r2SCAN meta-GGA gives 3C-SiC (space group F-43m) doped with 1.5×10²¹ cm⁻³ S occupying 3.12% of the C sites (periodic array of neutral dopants, at the undoped r2SCAN lattice, no spin-orbit coupling) (remark: not checked against measurements) an Ω_cell × rms electron–dopant matrix element Mkk′ for k and k′ 1.44 Å⁻¹ apart at 0.00 eV from the band edge of 110 eV Å³. LAK on r²SCAN geometries predicts that Si3Ge (P-4m2) doped with bismuth to 3.8×10²⁰ cm⁻³ (3.12% of the germanium sites) (ordered alloy, periodic array of neutral dopants, at the undoped r2SCAN lattice, no spin-orbit coupling) (remark: not checked against measurements) has an Ω_cell × rms electron–dopant matrix element Mkk′ for k and k′ 0.57 Å⁻¹ apart at 0.21 eV from the band edge of 65 eV Å³. TASK on r²SCAN geometries gives Sn_Ga-substituted α-Ga2O3 (R-3c) at an Sn fraction of 1.56% on the Ga site, 6.5×10²⁰ cm⁻³ (periodic array of neutral dopants, at the undoped r2SCAN lattice, no spin-orbit coupling) (remark: not checked against measurements) an Ω_cell × rms electron–dopant matrix element Mkk′ for k and k′ 0.59 Å⁻¹ apart at 1.04 eV from the band edge of 140 eV Å³. HSE06 on r²SCAN geometries gives α-Ga2O3 (R-3c) with a 3.12% In fraction on the Ga sublattice (1.3×10²¹ cm⁻³) (periodic array of neutral dopants, at the undoped r2SCAN lattice, no spin-orbit coupling) (remark: not checked against measurements) an Ω_cell × rms electron–dopant matrix element Mkk′ for k and k′ 0.70 Å⁻¹ apart at 1.31 eV from the band edge of 13 eV Å³. r2SCAN meta-GGA predicts that 2H-CdSe (P6₃mc) doped with Al at 6.25% of the Cd sites (1.1×10²¹ Al per cm³) (periodic array of neutral dopants, at the undoped r2SCAN+rVV10 lattice, no spin-orbit coupling) (remark: not checked against measurements) has an Ω_cell × rms electron–dopant matrix element Mkk′ for k and k′ 0.45 Å⁻¹ apart at 0.98 eV from the band edge of 88 eV Å³. TASK on r²SCAN geometries gives F-43m InAs containing 2.8×10²⁰ cm⁻³ of Al_In defects (1.56% of In sites) (periodic array of neutral dopants, at the undoped r2SCAN+rVV10 lattice, no spin-orbit coupling) (remark: not checked against measurements) an Ω_cell × rms electron–dopant matrix element Mkk′ for k and k′ 0.45 Å⁻¹ apart at 1.25 eV from the band edge of 30 eV Å³. HSE06 on r²SCAN geometries gives O-substituted InN (P63mc, N-site dopant fraction 2.78%, dopant density 8.9×10²⁰ cm⁻³) (periodic array of neutral dopants, at the undoped r2SCAN lattice, no spin-orbit coupling) (remark: not checked against measurements) an Ω_cell × rms electron–dopant matrix element Mkk′ for k and k′ 0.55 Å⁻¹ apart at 1.44 eV from the band edge of 41 eV Å³. LAK on r²SCAN+rVV10 geometries gives Se-site-doped 2H-WSe2 (P63/mmc) with an atomic ratio F/(Se + F) of 2.08% (6.7×10²⁰ cm⁻³) (bulk layered crystal, periodic array of neutral dopants, at the undoped r2SCAN+rVV10 lattice, site symmetry m, no spin-orbit coupling) (remark: not checked against measurements; another form is close in energy, and other methods may prefer it) an Ω_cell × rms electron–dopant matrix element Mkk′ for k and k′ 0.64 Å⁻¹ apart at 0.01 eV from the band edge of 33 eV Å³. r2SCAN meta-GGA predicts that F-43m GaAs containing 3.4×10²⁰ cm⁻³ of Sc_Ga defects (1.56% of Ga sites) (periodic array of neutral dopants, at the undoped r2SCAN lattice, no spin-orbit coupling) (remark: not checked against measurements) has an Ω_cell × rms electron–dopant matrix element Mkk′ for k and k′ 0.96 Å⁻¹ apart at 0.43 eV from the band edge of 50 eV Å³. HSE06 on r²SCAN geometries gives α-Ga2O3 (R-3c) with a 6.25% Ta fraction on the Ga sublattice (2.6×10²¹ cm⁻³) (periodic array of neutral dopants, at the undoped r2SCAN lattice, no spin-orbit coupling) (remark: not checked against measurements; dopant states pin the Fermi level, so the carrier count is an estimate) an Ω_cell × rms electron–dopant matrix element Mkk′ for k and k′ 0.86 Å⁻¹ apart at 1.91 eV from the band edge of 16 eV Å³.